Calculated properties

germanium(II) telluride (R3m, rhombohedral), polar rhombohedral structure, in hydrostatic tension
functional: PBEsol
negative pressure −P at an average linear strain of 8%: 3.84 GPa